DFT results

Compound & Symmetry & Case & Theory & Remark & Result \\
\hline
a free-standing (001) film of 6 cation layers cut from tetragonal (P42/nmc) HfO2 & - & indexed on a 3.6 × 3.6 × 5.2 Å cell, with 1 × (3 O replaced by 2 N) on each face per 25 Å² cell & r2SCAN+rVV10 & not checked against measurements; the film left that phase as it relaxed, and what it became depends on the search & ECN of cation layer 1 from each surface, averaged over the two sides 4.9; ECN of cation layer 2 from each surface, averaged over the two sides 6.1; ECN of cation layer 3 from each surface, averaged over the two sides 6.9 \\
Ir cluster of 5 atoms on β-Si3N4(10-10) carrying 4.5 NH2/nm² and 4.5 NH/nm² & - & most stable flat-lying geometry & r2SCAN+rVV10 & may include a change of the surface itself; the flat form isn't level & d_min(Ir-Ir) in the cluster 2.29 Å; shortest distance to a surface N atom 2.19 Å; total Bader charge of the cluster -0.41 e; Hirshfeld net spin population N↑ − N↓ of the cluster 4.7 μ_B; adhesion energy relative to the free cluster frozen in its supported geometry (positive = bound) 6.26 eV \\
zinc-blende Ge0.5Si0.5 & F-43m & B_i, single-mode RTA at T = 300 K, ordered approximant, net defect charge +1 e, 1×10²⁶ defects/m³, e-ph scattering omitted & HSE06 (partly with r2SCAN force constants) + T-matrix and Boltzmann transport & the same calculation in r2SCAN missed its lab check on dopants that give free carriers; from a small supercell, whose images affect the defect strongly; the real, disordered material conducts heat much less well & frequency below which phonons carry 50% of the heat 1.7 THz; mean free path below which phonons carry 50% of the heat 1200 nm \\
bare W(110) & - & reaction [C4H7O]* + Hf(MeCp)2Me(OMe) → Me* + [C4H7O]Hf(MeCp)2(OMe)* (Hf(MeCp)2Me(OMe) = methoxo(methyl)bis(methylcyclopentadienyl)hafnium) at a full inhibitor layer of butanal (bound by butanal → C4H7O* + ½ H2; 4.0 per nm²), 1.48 nm² cell & optB88-vdW//r2SCAN+rVV10 & not checked against measurements; from a constrained structure, not a true saddle & energy of the transition state with respect to the separated reactants 1.81 eV; ΔE‡ (from the adsorbed state) 2.76 eV \\